Calculated properties

r2SCAN meta-GGA run on AlPt3 (P-6m2) finished: ρλ along the c-axis = 17.91 10⁻¹⁶ Ω m²
r2SCAN+rVV10 run on ω-Nb (P6/mmm) finished: electronic density of states near the Fermi level (within about 0.2 eV) = 0.961 states/eV per atom, ⟨v_F⟩ = 4.654 10⁵ m/s
HSE06 hybrid DFT run on GaPt3Ti2 (P4/mmm) finished: volume per atom = 15.4 Å³ per atom
HSE06 hybrid DFT run on TcRbF6 (Fm-3m), +3% biaxial strain in the (110) plane, other dimensions held (remark: doubtful) finished: theoretical lowest direct bandgap = 2.157 eV
TASK run on tetragonal MgF2 finished: theoretical VBM–CBM gap = 10.92 eV; vs observed: band gap 12.2 eV
HSE06 hybrid DFT run on Sn2Ge3Si3 (Cmm2) finished: minimum optical phonon frequency ω_min at the Γ point (imaginary modes negative) = 69.74 cm⁻¹
HSE12s run on IrGe2 (Pnnm) finished: theoretical VBM–CBM gap = 0.00 eV
r2SCAN+D3(BJ) run on HfSeTe (P3m1), at 3 GPa (remark: without LO-TO splitting) finished: highest-frequency Γ mode without LO–TO splitting = 226 cm⁻¹
DFT (PBEsol) run on A15 V3Ga (Pm-3n), +3% biaxial strain in the (001) plane, other dimensions held finished: electronic density of states near the Fermi level (within about 0.2 eV) = 1.784 states/eV per atom, elastic strain energy = 25.51 meV per atom, average in-plane stress (tensile positive) = 9.779 GPa
mBEEF run on SrTiNb2O8 (C2/m), on the lattice of SrGeNb2O8 finished: theoretical VBM–CBM gap = 3.30 eV
DFT (PBEsol) run on AgCo3Ca2 (R-3m) (remark: without LO-TO splitting) finished: highest-frequency Γ mode without LO–TO splitting = 238 cm⁻¹
PBEsol on HSE06 bands + spin-orbit coupling run on AlBN2 (Pm), -0.75% biaxial strain in the (100) plane finished: isotropic average of the electron mobility at T = 300 K = 152.1 cm2/V·s, μ_n (∥ strain plane, avg., 300 K) = 181.0 cm2/V·s
DFT (PBEsol) run on SnCd2S4 (I-42m) finished: bulk elastic modulus = 27 GPa
HSE06 hybrid DFT run on LiMgHgSb (F-43m), on the lattice of LiMgHgBi finished: average nearest-neighbour interatomic distance = 3.096 angstrom, Sb-site bond length averaged over the 8 nearest neighbours = 3.096 angstrom
DFT-LDA run on Ag3Nb (P4/nmm) finished: electronic density of states near the Fermi level (within about 0.2 eV) = 0.566 states/eV per atom
r2SCAN meta-GGA run on Mg2SrP2 (P-3m1) finished: maximum zone-centre vibrational frequency of the computational cell = 312.5 cm⁻¹
MS0 run on In3Ni2 (P-3m1), +2% biaxial strain in the (11-20) plane, other dimensions held finished: electronic density of states near the Fermi level (within about 0.2 eV) = 0.325 states/eV per atom
r2SCAN meta-GGA run on Mg2SiGeBi4 (I-4) finished: volume per atom = 33.8 Å³ per atom
HSE06 hybrid DFT run on L21 AlCo2Ta, -1.5% biaxial strain in the (001) plane finished: minimum optical phonon frequency ω_min at the Γ point (imaginary modes negative) = 199.6 cm⁻¹
DSH run on SnSrSb2O8 (C2/m) finished: theoretical VBM–CBM gap = 5.03 eV
HSE06 hybrid DFT run on ZrMnPt (P4/nmm) (remark: not the ground state) finished: transverse sound velocity v_t of the polycrystalline aggregate = 2.304 km/s, θ_D from elastic constants = 292.0 K
DFT (PBEsol) run on ZnRh2Si2 (P4/mbm) finished: minimum optical phonon frequency ω_min at the Γ point (imaginary modes negative) = -55.25 cm⁻¹
DFT (PBEsol) run on AlInLi2Se4 (I-4) finished: volume per atom = 24.3 Å³ per atom
r2SCAN meta-GGA run on AlGa2In2Sb5 (I-4m2) finished: electron band mass = 0.03 mₑ